DFT results

compound; system; theory; remark; binding energy Eb of the sulfur 2p3/2 level with respect to the Fermi energy after calibration to one experimental line [eV]
bare, unpassivated (110) RuAl; S atom (bonded to 2 C, and to Ru and Al of the surface) of intact adsorbed thiophene, adsorbed at a surface density of 1.00 × 10¹⁴ per cm²; r²SCAN ΔSCF on r²SCAN+rVV10 geometries; "its lab check passed, but had no case like this; at best metastable, as a reacted form is lower"; 163.10